First-principles data

- O3 adsorbed on α-cristobalite SiO2(101) with a mixed termination of 2.4 trimethylsiloxy and 2.4 OH nm⁻², coverage 0.61 per nm², intact: r²SCAN+rVV10 (remark: one of several forms of this termination; at best metastable, as a reacted form is lower in r2SCAN+rVV10) shortest H-bond distance r(H···O), surface-donated 2.03 Å, largest O-O bond length change upon adsorption 0.010 Å
- SiH(NMe2)3 adsorbed on hydroxylated α-Al2O3(0001), with 15.3 bridging OH per nm², coverage 0.73 per nm², intact: r²SCAN+rVV10 O-H(surf)···N hydrogen bond length (shortest, H···N) 1.99 Å, maximum change in Si–N bond length upon adsorption 0.027 Å, maximum change in C–N bond length upon adsorption 0.021 Å